r²SCAN-D4/SMD//B3LYP-D4 run on cleavage of the Ge–O bond by aqueous F⁻ in the GeH₂(SiH₃)-OH cluster model of SiGe, plus 3 explicit H2O, etchant conc. 1 M, proceeding associatively (remark: this method missed its lab check; the change with temperature is unreliable; rough, as its top isn't a saddle) finished: log10(k_Eyring/s⁻¹) per bond at 80 °C with 1 mol/L etchant = -0.2
r²SCAN-D4/SMD//B3LYP-D4 run on neutral Si–N bond hydrolysis in Si(OH)₃–N(CH₃)₂ (SiCN cluster model) in water, microsolvated by 3 additional waters, in pure water, associative channel (remark: this method missed its lab check; the change with temperature is unreliable; ωB97M-V's Si-N barriers are far below those from measured etch rates) finished: log10 of the reaction rate per bond in 1/s from the Eyring equation for pure water at 80 °C = 5.8, log10 of the reaction rate per bond in 1/s from the Eyring equation for pure water at 160 °C = 5.7
r²SCAN-D4/SMD//B3LYP-D4 run on the aqueous cleavage of the Si-O bond of Si(OH)2F-OSi(OH)3 (a cluster model of SiO2) by F⁻ with NH4⁺, 3 further explicit waters, etchant at 1 mol/L, its parts already together, associative path (remark: this method missed its lab check; the change with temperature is unreliable) finished: log₁₀(k_TST/s⁻¹) per bond (80 °C, [preassociated etchant] = 1 M) = 4.3
r²SCAN-D4/SMD//B3LYP-D4 run on the aqueous cleavage of the Si-F bond of Si(SiH3)3-F (a cluster model of silicon after a halogen's etch) by OH⁻, 6 further explicit waters, etchant at 1 mol/L, associative path (remark: this method missed its lab check; the change with temperature is unreliable; rough, as its top isn't a saddle) finished: log10(k_Eyring/s⁻¹) per bond at 80 °C with 1 mol/L etchant = 7.9
LC-ωPBE-D3(BJ)/SMD//B3LYP-D4 run on cleavage of the Si–O bond in the borosilicate glass model cluster Si(OH)₃–OB(OH)₂ by aqueous F⁻, plus 3 explicit H2O, etchant conc. 1 M, proceeding associatively (remark: this method missed its lab check; the change with temperature is unreliable) finished: log10(k_Eyring/s⁻¹) per bond at 80 °C with 1 mol/L etchant = 2.7
r²SCAN-D4/SMD//B3LYP-D4 run on the aqueous cleavage of the Si-O bond of Si(OSiH3)2F-OSiH3 (a cluster model of SiO2) by NH3, 3 further explicit waters, etchant at 1 mol/L, associative path (remark: this method missed its lab check; the change with temperature is unreliable) finished: log10(k_Eyring/s⁻¹) per bond at 80 °C with 1 mol/L etchant = 1.0
PBE0-D3(BJ)/SMD//B3LYP-D4 run on the aqueous cleavage of the Si-N bond of Si(NH2)3-N(SiH3)2 (a cluster model of silicon nitride) by HF2⁻ with NH4⁺, 3 further explicit waters, etchant at 1 mol/L, its parts already together, associative path (remark: this method missed its lab check; the change with temperature is unreliable; probably overstates the barrier, as another protonated group would leave first; a lower path may exist; ωB97M-V's Si-N barriers are far below those from measured etch rates) finished: log₁₀(k_TST/s⁻¹) per bond (80 °C, [preassociated etchant] = 1 M) = -1.3
LC-ωPBE-D3(BJ)/SMD//B3LYP-D4 run on reaction of the OH⁻ anion with InCl₂(H₂O)–PH₂ (model compound for InP) that cleaves the In–P linkage in water, hydrolytic pathway, 1 M etchant, 3 added explicit waters (remark: this method missed its lab check; the change with temperature is unreliable; the metal has fewer neighbors than in many solids, so may react far more easily than its film; the metal may hold too few waters; ωB97M-V's barriers on metals are below measured ones) finished: log10(k_Eyring/s⁻¹) per bond at 80 °C with 1 mol/L etchant = -0.7
r²SCAN-D4/SMD//B3LYP-D4 run on H₃PO₄-facilitated splitting of the Si–N linkage of Si(NH₂)₃-NHSiH₃ (a molecular model of silicon nitride) by water in aqueous media, plus 3 explicit H2O, etchant conc. 1 M, proceeding associatively (remark: this method missed its lab check; the change with temperature is unreliable; probably overstates the barrier, as another protonated group would leave first; ωB97M-V's Si-N barriers are far below those from measured etch rates) finished: log10(k_Eyring/s⁻¹) per bond at 80 °C with 1 mol/L etchant = 1.8, log10(k_Eyring/s⁻¹) per bond at 160 °C with 1 mol/L etchant = 4.0
LC-ωPBE-D3(BJ)/SMD//B3LYP-D4 run on aqueous-phase Si-Si bond-breaking reaction of HF₂⁻ with Si(OSiH₃)₃-SiH₃ (a model compound for silicon underneath its native oxide layer), plus 3 explicit H2O, etchant conc. 1 M, proceeding associatively (remark: this method missed its lab check; the change with temperature is unreliable; B3LYP-D4 and ωB97M-V disagree, so the saddle may be misplaced) finished: log10(k_Eyring/s⁻¹) per bond at 80 °C with 1 mol/L etchant = -3.1
LC-ωPBE-D3(BJ)/SMD//B3LYP-D4 run on the aqueous cleavage of the Si-Si bond of SiH(OH)2-SiH3 (a cluster model of silicon) by water, 3 further explicit waters, in pure water, direct path with no adduct (remark: this method missed its lab check; the change with temperature is unreliable) finished: log10 of the reaction rate per bond in 1/s from the Eyring equation for pure water at 80 °C = -4.8, log10 of the reaction rate per bond in 1/s from the Eyring equation for pure water at 160 °C = -3.2
LC-ωPBE-D3(BJ)/SMD//B3LYP-D4 run on reaction SiF₃-SiH₃ + HF (Si-Si cleavage, aqueous, Si cluster model), plus 3 explicit H2O, etchant conc. 1 M, proceeding associatively (remark: this method missed its lab check; the change with temperature is unreliable; a lower path may exist) finished: log10(k_Eyring/s⁻¹) per bond at 80 °C with 1 mol/L etchant = -6.3
r²SCAN-D4/SMD//B3LYP-D4 run on oxidation of the Si-Ge bond in the SiGe cluster model SiH(GeH₃)F-GeH₃ by aqueous peracetic acid, reactants plus 3 explicit H2O, etchant conc. 1 M, multistep oxidative route (remark: this method missed its lab check; the change with temperature is unreliable; ωB97M-V's barriers for Ge and SiGe are far above those from measured etch rates) finished: log10(k_Eyring/s⁻¹) per bond at 80 °C with 1 mol/L etchant = 6.7
r²SCAN-D4/SMD//B3LYP-D4 run on the aqueous cleavage of the Si-N bond of Si(OH)2F-NHSiH3 (a cluster model of silicon nitride) by water, 3 further explicit waters, in pure water, associative path (remark: this method missed its lab check; the change with temperature is unreliable; ωB97M-V's Si-N barriers are far below those from measured etch rates) finished: log10 of the reaction rate per bond in 1/s from the Eyring equation for pure water at 80 °C = 5.0, log10 of the reaction rate per bond in 1/s from the Eyring equation for pure water at 160 °C = 4.6
r²SCAN-D4/SMD//B3LYP-D4 run on reaction of the silicon oxynitride model cluster Si(NHSiH₃)(OSiH₃)(OH)-OSiH₃ with H₃PO₄ in water to break the Si–O bond, plus 3 explicit H2O, etchant conc. 1 M, proceeding associatively (remark: this method missed its lab check; the change with temperature is unreliable) finished: log10(k_Eyring/s⁻¹) per bond at 80 °C with 1 mol/L etchant = 1.8, log10(k_Eyring/s⁻¹) per bond at 160 °C with 1 mol/L etchant = 1.6
LC-ωPBE-D3(BJ)/SMD//B3LYP-D4 run on HF₂⁻ attack in water that cleaves the Ge–O bond of Ge(OH)₃-OSi(OH)₃ (a molecular model of SiGe oxide), plus 3 explicit H2O, etchant conc. 1 M, proceeding associatively (remark: this method missed its lab check; the change with temperature is unreliable) finished: log10(k_Eyring/s⁻¹) per bond at 80 °C with 1 mol/L etchant = 6.8